Task: estimate the harmonic transition-state theory on rev-vdW-DF2 result for the reaction Ir(EtCp)(cod)* → Ir(cyclo[CCH2CH2CHCHCH2CH2CH])(EtCp)* + H* on Ir(211) precovered with 1.1 (EtCp) per nm² (1.82 nm² cell, cod: 1,5-cyclooctadiene) (remark: this method missed its lab check on clean surfaces' barriers; the layer rearranges into a higher form than its reference, and a lower one may exist; an adsorbate's ring lies on the surface, and has nearly left its metal; the barrier may be far too high, as the path may not begin at the reactant's lowest pose; the search may have missed a lower arrangement of the layer; may be too fast, as any rise to the separated fragments isn't counted).
Answer: log10 of the forward rate constant in s⁻¹ (200 °C) 5.0, log10 of the forward rate constant in s⁻¹ (300 °C) 6.4 and log10 of the forward rate constant in s⁻¹ (400 °C) 7.4

Q: What does harmonic transition-state theory on r²SCAN+rVV10//rev-vdW-DF2 give for the loss of one H atom from adsorbed HCHO to the Rh(111) surface, leaving HCO* and H*, at a CH2CHCH2 precoverage of 3.0 per nm² (periodic surface cell of 1.01 square nanometres) (remark: the same calculation in rev-vdW-DF2 missed its lab check on clean surfaces' barriers; the slab's lower magnetic state isn't used)?
A: The log10 of the forward rate constant in s⁻¹ (200 °C) is 13.0, the log10 of the forward rate constant in s⁻¹ (300 °C) is 13.1, the log10 of the forward rate constant in s⁻¹ (400 °C) is 13.1 and the log10 of the backward rate constant in s⁻¹ (300 °C, per site at unit coverages) is 6.3.

Q: What does harmonic transition-state theory on RPBE//rev-vdW-DF2 give for the reaction H2O* → OH* + H* on Ru(0001) precovered with 1.3 hfac per nm² (1.59 nm² cell, hfac: hexafluoroacetylacetonate) (remark: the barrier may be too high, as the path starts above the reactants' lowest state)?
A: The log10 of the forward rate constant in s⁻¹ (200 °C) is 1.5, the log10 of the forward rate constant in s⁻¹ (300 °C) is 3.7, the log10 of the forward rate constant in s⁻¹ (400 °C) is 5.2 and the log10 of the backward rate constant in s⁻¹ (300 °C, per site at unit coverages) is 2.0.

Task: estimate the harmonic transition-state theory on rev-vdW-DF2 result for the reaction MoCl4* → MoCl3* + Cl* on Mo(110) precovered with 10.7 CO per nm² (1.12 nm² cell) (remark: this method missed its lab check on clean surfaces' barriers; it may split as it lands; a ligand has nearly left the adsorbed molecule; the saddle has no imaginary mode on a rigid slab; may be too fast, as any rise to the separated fragments isn't counted).
Answer: log10 of the forward rate constant in s⁻¹ (200 °C) 8.7, log10 of the forward rate constant in s⁻¹ (300 °C) 9.1 and log10 of the forward rate constant in s⁻¹ (400 °C) 9.5